## wurtzite GaN [P63mc], B on Ga's site next to B on Ga's site, charge +1, spin 1/2, about C1 symmetry, nucleus: Ga with 4 N at 1.93 to 2.00 Å, 2.0 Å from the atom with the most spin
HSE06 results
remark: the isotropic part lacks core polarization
⁶⁹Ga A-tensor eigenvalue of least magnitude: -93.2 MHz
middle principal value of A(⁶⁹Ga) by magnitude: -95.7 MHz
gallium-69 hyperfine parameter along the principal axis of strongest coupling: -98.3 MHz

## beta-gallium oxide [No. 12], ($\mathrm{Va_{Ga}}$ + $\mathrm{N_{O}}$) complex, charge -1, spin 1/2, on the Ga site with 4 O at a mean 1.84 Å and the O site with 3 Ga at a mean 1.87 Å, about C1 symmetry, nucleus: Ga with 5 O at 1.92 to 2.01 Å and 1 N at 2.12 Å, part of the defect, 2.12 Å from the atom with the most spin
HSE06 results
remark: this charge is never the stable one; the isotropic part lacks core polarization
⁶⁹Ga A-tensor eigenvalue of least magnitude: -50.6 MHz
middle principal value of A(⁶⁹Ga) by magnitude: -51.5 MHz
gallium-69 hyperfine parameter along the principal axis of strongest coupling: -52.5 MHz

## zinc-blende gallium arsenide [No. 216], ($\mathrm{Va_{Ga}}$ + $\mathrm{O_{As}}$) complex, charge -1, spin 1/2, about Cs symmetry, nucleus: Ga with 4 As at 2.44 to 2.47 Å, 2.44 Å from the atom with the most spin, mean of 2 alike
HSE06 results
remark: the isotropic part lacks core polarization
⁶⁹Ga A-tensor eigenvalue of least magnitude: -30.9 MHz
middle principal value of A(⁶⁹Ga) by magnitude: -35.4 MHz
gallium-69 hyperfine parameter along the principal axis of strongest coupling: -37.4 MHz

## IGZO [No. 10], ($\mathrm{Va_{Zn}}$ + $\mathrm{Si_{Ga}}$) complex, Ga and Zn ordered in rows, charge 0, spin 1/2, about C1 symmetry, nucleus: Ga with 4 O at 1.83 to 1.88 Å, 2.45 Å from the atom with the most spin
HSE06 results
remark: this charge is never the stable one; the isotropic part lacks core polarization
⁶⁹Ga A-tensor eigenvalue of least magnitude: -49.3 MHz
middle principal value of A(⁶⁹Ga) by magnitude: -51.5 MHz
gallium-69 hyperfine parameter along the principal axis of strongest coupling: -52.7 MHz